Calculated properties

Task: estimate the DFT-LDA result for the Cu9Ag (110) surface [P4/mmm] (film thickness 3.7 Å) (remark: doubtful: it includes the strain energy of another functional's geometry).
Answer: γ_surf 2.19 J/m2

Task: estimate the DFT-LDA result for Fe3SrBa2O9 [P-3m1].
Answer: mean density of states in a window of roughly ±0.4 eV centred on EF 0.271 states/eV per atom, spin polarization near EF -27.15 % and largest local spin magnetic moment μ_spin 2.804 μB

Task: estimate the DFT-LDA result for a neutral Y vacancy defect in Sc2YN [R-3m] (simulation box of 36 atoms).
Answer: mean density of states in a window of roughly ±0.4 eV centred on EF 0.987 states/eV per atom

Q: What does OFR2 give for neutral O at an interstitial site in InZr2ScN [P4/mmm] (simulation box of 30 atoms)?
A: The mean density of states in a window of roughly ±0.4 eV centred on EF is 0.603 states/eV per atom.

Task: estimate the HSE06 hybrid DFT result for the AlCo2W (110) surface [P4/mmm] (film thickness 5.7 Å) (remark: doubtful: it includes the strain energy of another functional's geometry).
Answer: γ_surf 3.26 J/m2

Q: What does r2SCAN+D3(BJ)-ATM give for the Al2SrAs2 (11-20) surface [P6_3/mmc] (film thickness 8.0 Å)?
A: The calculated direct gap Eg,dir is 0.794 eV.

Q: What does r2SCAN meta-GGA give for a neutral Sb vacancy defect (3-fold site) in a sheet of Sb2S3 (simulation box of 30 atoms)?
A: The total magnetic moment per cell is 1 μB and the largest local spin magnetic moment μ_spin is 0.189 μB.

Q: What does r2SCAN meta-GGA give for neutral N at an interstitial site in GaPd14Mn [P4/mmm] (simulation box of 32 atoms)?
A: The mean density of states in a window of roughly ±0.4 eV centred on EF is 0.964 states/eV per atom, the spin polarization near EF is -7.06 %, the total magnetic moment per cell is 10.68 μB and the largest local spin magnetic moment μ_spin is 4.262 μB.

Task: estimate the HSE06 hybrid DFT result for GaNi2La2 [Cmmm].
Answer: mean density of states in a window of roughly ±0.4 eV centred on EF 0.567 states/eV per atom

Task: estimate the DFT (PBEsol) result for the ZnTi8 (110) surface [I4/mmm] (film thickness 12.2 Å).
Answer: mean density of states in a window of roughly ±0.2 eV centred on EF 1.770 states/eV per atom

Task: estimate the HSE06+D3 result for a nanosheet of Sn3GeSSe7 [Cm] (number of layers: 2).
Answer: cleaving energy 0.22 J/m2

Task: estimate the DFT (PBEsol) result for the NiCo2Fe (11-20) surface [R3m] (film thickness 6.2 Å).
Answer: mean nearest-neighbour distance 2.369 Å, height difference between the highest and lowest nuclei in the film 4.939 Å and separation of the closest pair of atoms 2.325 Å

Task: estimate the DFT (PBEsol) result for the Zn2Ba2PAsO (010) surface [Cm] (film thickness 10.1 Å).
Answer: electron affinity χ 2.90 eV

Task: estimate the HISS+SOC result for the (11-20) surface of MgPb3S2Se2 [R3m] (6.2 Å film).
Answer: E_vac − E_VBM 5.13 eV

Q: What does r2SCAN meta-GGA give for a neutral Ga vacancy defect (site 4 of 4) in Al3Ga4ScN8 [Cm] (simulation box of 32 atoms)?
A: The total magnetic moment per cell is 3 μB and the largest local spin magnetic moment μ_spin is 0.580 μB.

Task: estimate the r2SCAN+rVV10 result for Nb5B2As [Fmmm].
Answer: mean density of states in a window of roughly ±0.4 eV centred on EF 0.273 states/eV per atom

Task: estimate the DFT-LDA result for the (110) surface of low-cristobalite AlPO4 [C2221] (5.1 Å film).
Answer: electron affinity χ 2.92 eV

Task: estimate the r2SCAN meta-GGA result for a neutral Ge-on-Ti antisite (14-fold site) in Ti5Ge2Si [Fmmm] (32-atom cell).
Answer: mean density of states in a window of roughly ±0.4 eV centred on EF 0.861 states/eV per atom

Q: What does SevenNet-0 (machine-learned potential) give for the Mn2Ti7 (110) surface [C2/m] (film thickness 11.5 Å)?
A: The γ_surf is 2.15 J/m2.

Q: What does HSE06 hybrid DFT give for Bi2InAlSc8N4 [Imm2] (remark: doubtful: it includes the strain energy of another functional's geometry)?
A: The alloy formation enthalpy from the P-6m2 parent compounds Sc4InBiN2 and Sc4AlBiN2 is 1.038 meV per atom.

Q: What does MS0 give for a neutral Sb vacancy defect (site 2 of 6) in Al5InSb6 [Pm] (supercell size: 24 atoms, reference: pure elements) (remark: doubtful: it includes the strain energy of another functional's geometry)?
A: The ΔEf is 3.38 eV.

Task: estimate the DFT (PBEsol) result for a (100) film of Pt2Al (about 11 Å thick, with Pd for the outermost Pt).
Answer: mean nearest-neighbour distance 2.558 Å, height difference Δz between the highest and lowest atoms 10.03 Å and substituent–host nearest-neighbor distance in the film 2.642 Å

Task: estimate the r2SCAN+SOC result for MgBaH4 [Cmcm].
Answer: formation energy from the elements -0.50 eV atom⁻¹

Task: estimate the DFT (PBEsol) result for Ni-site Pt in AuNiNb6 [Pm-3] (sublattice concentration 1/4).
Answer: mean density of states in a window of roughly ±0.4 eV centred on EF 1.135 states/eV per atom

Q: What does SOGGA give for the (11-20) surface of IrCo2Pt [R-3m] (7.9 Å film)?
A: The electron work function is 4.75 eV.

Q: What does r2SCAN+D3(BJ) give for PtZrSSe3 [Pm] (remark: doubtful)?
A: The electron effective mass is 0.47 m_e.

Q: What does HSE06 hybrid DFT give for Au-site Cd in Ga4AuSr2Ge3 [P-4m2] (sublattice concentration 1/4)?
A: The substitutional energy is 0.85 eV.

Q: What does DFT-LDA give for the Ir2MgO6 (001) surface [P4_2/mnm] (film thickness 9.3 Å)?
A: The electron work function is 6.01 eV.

Task: estimate the DFT (PBEsol) result for a neutral Ag vacancy defect in AlAgAu2Te4 [I-42m] (simulation box of 32 atoms).
Answer: mean density of states in a window of roughly ±0.4 eV centred on EF 0.562 states/eV per atom

Task: estimate the DFT (PBEsol) result for the OsSrO3 (001) surface [C2/m] (film thickness 16.4 Å).
Answer: γ_surf 0.95 J/m2

Q: What does r2SCAN meta-GGA give for Co9Ir [P-6m2]?
A: The mean density of states in a window of roughly ±0.4 eV centred on EF is 0.856 states/eV per atom, the spin polarization near EF is -57.74 % and the largest local spin magnetic moment μ_spin is 1.965 μB.

Task: estimate the DFT-LDA result for a neutral Sc vacancy (3-fold site) in Sc3C [R-3m] (36-atom cell, Sc-rich) (remark: doubtful: it includes the strain energy of another functional's geometry).
Answer: ΔEf 4.28 eV